Crystal & Space group & Case & Functional & WF [eV] & expt. \\
\hline
Ba$_{2}$NpNbO$_{6}$ & C2/m & (10$\bar{1}$) facet & r2SCAN & 3.05 & - \\
Nb2RuIr3 & Cmmm & (131) surface & r2SCAN & 4.96 & - \\
ZrMoMn & Cmcm & (110) facet & r2SCAN & 3.71 & - \\
LaPd$_{2}$Ga & Pnma & (001) facet & r2SCAN & 3.25 & - \\
Ca$_{3}$Cu$_{4}$ & Cmcm & (010) facet & r2SCAN & 2.40 & - \\
hcp cadmium metal & - & (10$\bar{1}$0) facet & r2SCAN+rVV10 & 4.11 & Cd (hcp, P63/mmc): work function = 4.08 eV \\
ordered W$_{0.875}$Mo$_{0.125}$ & R$\bar{3}$m & (01$\bar{1}$2) facet & PBEsol & 4.86 & - \\
RhPd$_{2}$ & I4/mmm & (001) facet & RPBE & 4.70 & - \\
La$_{2}$Te & R$\bar{3}$m & (10$\bar{1}$7) facet & r2SCAN+rVV10 & 2.83 & - \\
SrAu$_{5}$ & P6/mmm & (21$\bar{3}$1) facet & r2SCAN & 4.17 & - \\
Sr$_{2}$Pd$_{3}$As$_{3}$ & Cmcm & (001) facet & r2SCAN & 1.91 & - \\
RhCuBe2 & P4/mmm & (221) surface & r2SCAN & 4.54 & - \\
Nb$_{3}$In & Pm$\bar{3}$n & (210) facet & r2SCAN & 4.10 & - \\
NaSn$_{3}$Te$_{4}$ & Cmmm & (130) facet & r2SCAN+rVV10 & 4.25 & - \\
LaGaTe2 & Cmcm & (111) surface & r2SCAN+rVV10 & 3.33 & - \\
Mo$_{5}$B$_{3}$ & I4/mcm & (001) facet & r2SCAN & 4.50 & - \\
ErPt$_{5}$ & P6/mmm & (21$\bar{3}$0) facet & r2SCAN & 4.47 & - \\
Y$_{3}$AlO & Pm$\bar{3}$m & (110) facet & r2SCAN+rVV10 & 2.85 & - \\
MgCoAl$_{2}$ & Cmcm & (130) facet, spin-paired calculation & r2SCAN & 3.61 & - \\
Co$_{2}$Ga$_{2}$Ge & P$\bar{3}$m1 & (0001) facet, spin-paired calculation & r2SCAN & 4.71 & - \\
HfReSi & P$\bar{6}$2m & (10$\bar{1}$0) facet & r2SCAN & 4.24 & - \\
HfNb$_{2}$C$_{3}$ & Immm & (130) facet & r2SCAN & 3.44 & - \\
SrPd$_{4}$Si$_{4}$ & I4/m & (100) facet & r2SCAN & 3.27 & - \\
Ni$_{2}$ZnGe$_{2}$ & P$\bar{3}$m1 & (10$\bar{1}$0) facet, spin-paired calculation & r2SCAN & 4.39 & - \\
RbPdCd3 & Imma & (001) surface & r2SCAN+rVV10 & 2.90 & - \\
MgTi$_{4}$Co$_{5}$ & P4/mmm & (110) facet & r2SCAN & 4.25 & - \\
Au6InAl2 & C2/c & (10-1) surface & r2SCAN & 4.47 & - \\
TaMnPt$_{2}$ & I4/mmm & (101) facet & r2SCAN & 4.32 & - \\
Mg$_{3}$Ag$_{3}$Au$_{2}$ & Pmmm & (112) facet & r2SCAN & 4.22 & - \\
Ti$_{2}$Ga & P6$_{3}$/mmc & (21$\bar{3}$0) facet & r2SCAN & 4.07 & - \\
LaPt4Ga6 & P-6m2 & (11-22) surface & r2SCAN+rVV10 & 4.07 & - \\
HfIn & P4/mmm & (201) facet & r2SCAN & 3.97 & - \\